Simulation summary

| crystal | symmetry | system | theory | remark | result |
|---|---|---|---|---|---|
| calcium tin oxide Ca2SnO4 | Pbam | Ga at the Sn position, 1 of 8 replaced | r2SCAN+rVV10 | - | net spin moment of the cell 1 μB; largest spin moment on one atom 0.129 μB |
| Y3MoO6 | R-3 | Nb substituting for Mo (site 2 of 2), 1 in 4 | r2SCAN+D3(BJ)-ATM | - | net spin moment of the cell 11 μB; largest spin moment on one atom 1.979 μB |
| lead zirconium titanium oxide Pb3Zr2TiO9 | Cm | Bi at the Pb position (7-fold site), 1 of 9 replaced | AM05 | doubtful: the moment doesn't fit the electron count, so bands are partly filled on this k-mesh | net spin moment of the cell 0.665 μB; largest spin moment on one atom 0.343 μB |
| hexagonal CrSi2 | - | Y at the Cr position, Y doping level: 11.1% | TASK | doubtful | net spin moment of the cell 1.039 μB; largest spin moment on one atom 0.648 μB |
| Mn2Pd4InSn | R-3m | neutral In vacancy, 32-atom cell | DFT-r2SCAN | doubtful | net spin moment of the cell 35.17 μB |
| potassium iron oxide KFeO2 | I-42d | Rb at the K position, 1 of 8 replaced | PBEsol+SOC | - | net spin moment of the cell 0.000 μB; largest spin moment on one atom 3.448 μB; largest orbital moment on one atom, in size 0.019 μB |
| strontium hafnium cobalt oxide Sr4HfCoO8 | Cmmm | neutral O-site vacancy (next to 1 Co), supercell size: 28 atoms | r2SCAN+rVV10 | doubtful: the moment doesn't fit the electron count, so bands are partly filled on this k-mesh | net spin moment of the cell 7.68 μB; largest spin moment on one atom 2.994 μB |
| Ag2Cr2SiS6 | C2/m | P at the S position (3-fold site), 1 of 18 replaced | DFT-PBEsol | not the ground state | net spin moment of the cell 17 μB; largest spin moment on one atom 2.688 μB |
| K2P3 | Fddd | neutral P vacancy (site 1 of 2), 40-atom cell | TASK | - | net spin moment of the cell 1 μB; largest spin moment on one atom 0.160 μB |
| indium gallium aluminum arsenide InGa3Al3As7 | R3m | neutral Al-on-As antisite defect (site 3 of 7), supercell size: 42 atoms | DFT-r2SCAN | doubtful: the moment doesn't fit the electron count, so bands are partly filled on this k-mesh | net spin moment of the cell 1 μB; largest spin moment on one atom 0.135 μB |
| pseudobrookite MgTi2O5 | - | Ga at the Mg position, 1 of 6 replaced | DFT-PBEsol | doubtful: the moment doesn't fit the electron count, so bands are partly filled on this k-mesh | net spin moment of the cell 0.709 μB; largest spin moment on one atom 0.061 μB |
| Na2PbMnCl6 | R3 | Au substituting for Mn, 1 in 4 | SOGGA | doubtful: the moment doesn't fit the electron count, so bands are partly filled on this k-mesh | net spin moment of the cell 14.71 μB; largest spin moment on one atom 4.360 μB |
| Na4CoO4 | P-1 | neutral Na vacancy (site 1 of 4), 36-atom cell | N12 | not the ground state | net spin moment of the cell 15 μB; largest spin moment on one atom 2.837 μB |
| cubic perovskite RbMgCl3 | - | Cu at the Mg position, 1 of 7 replaced | PBEsol+D3 | - | net spin moment of the cell 1 μB; largest spin moment on one atom 0.477 μB |
| InAl3P4 | R3m | neutral P vacancy (site 2 of 4), 32-atom cell | DFT-r2SCAN | doubtful: the moment doesn't fit the electron count, so bands are partly filled on this k-mesh | net spin moment of the cell 0.778 μB; largest spin moment on one atom 0.071 μB |
| LiLuC2O6 | R-3 | Hg substituting for Li, 1 in 4 | DFT-PBEsol | - | net spin moment of the cell 1 μB; largest spin moment on one atom 0.300 μB |